Computed values

1. rock-salt EuSe [Fm-3m]: r²SCAN0 spin moment per Eu atom 6.95 Bohr magnetons; vs lab value: ordered moment = 6.96 μB (NaCl type, for Eu, extrapolated to 0 K)
2. EuBiW$_{2}$O$_{9}$ [Pnma, orthorhombic]: r²SCANh spin moment per Eu atom 5.91 Bohr magnetons
3. EuIr2Si2 [I4/mmm]: rVV10 spin moment per Eu atom 6.61 Bohr magnetons
4. EuCdGeSe4 [Ama2]: r²SCAN+D3 spin moment per Eu atom 6.86 Bohr magnetons
5. rocksalt EuTe: vdW-DF2 spin moment per Eu atom 6.89 Bohr magnetons; vs lab value: ordered moment = 6.94 μB (NaCl type, for Eu, extrapolated to 0 K)
6. rocksalt EuO: r²SCANh spin moment per Eu atom 6.73 Bohr magnetons; vs lab value: ordered moment = 6.9 μB (rock salt, for Eu)
7. KEuSiS$_{4}$ [P2$_{1}$, monoclinic]: DFT (PBE) spin moment per Eu atom 6.37 Bohr magnetons
8. KEuPSe4 [P21/m]: DFT (PBEsol) spin moment per Eu atom 6.71 Bohr magnetons
9. EuSe$_{2}$ [I4/mcm, tetragonal]: LAK spin moment per Eu atom 6.87 Bohr magnetons
10. EuPd$_{2}$Si$_{2}$ [I4/mmm, tetragonal]: revPBE+D3 spin moment per Eu atom 6.59 Bohr magnetons
11. EuCdGeS$_{4}$ [Ama2, orthorhombic]: DFT (r2SCAN) spin moment per Eu atom 6.85 Bohr magnetons
12. Li2EuGeS4 [I-42m]: BEEF-vdW spin moment per Eu atom 6.87 Bohr magnetons